ordered Al₀.₅Ga₀.₅P₀.₂₅As₀.₅Sb₀.₂₅ (Amm2), superlattice with 1/1 periodicity by r2SCAN meta-GGA -> hole mass (harmonic mean over directions) 0.195 m_e
InTlCs₂Cl₆ (R3m), superlattice with 2/2 periodicity by GGA-PBE -> hole mass (harmonic mean over directions) 0.557 m_e
wurtzite MgSe by GGA-PBEsol -> hole mass (harmonic mean over directions) 0.480 m_e
ordered ZnTe₀.₂₅S₀.₂₅Se₀.₅ (P3m1), superlattice with 1/1 periodicity by rev-vdW-DF2 -> hole mass (harmonic mean over directions) 0.236 m_e
Al₂YLaO₆ (R32), superlattice with 1/1 periodicity by r2SCAN meta-GGA (remark: doubtful) -> hole mass (harmonic mean over directions) 1.010 m_e
PtK₂C₂ (P3̄m1) by GGA-PBE (remark: doubtful) -> hole mass (harmonic mean over directions) 0.501 m_e
AlGaP2 (P-4m2), 1 + 1 superlattice by PBEsol+D3(BJ) -> hole mass (harmonic mean over directions) 0.274 m_e
ordered In₀.₂₅Al₀.₇₅As₀.₅P₀.₅ (Amm2), superlattice with 3/3 periodicity by r2SCAN meta-GGA -> hole mass (harmonic mean over directions) 0.304 m_e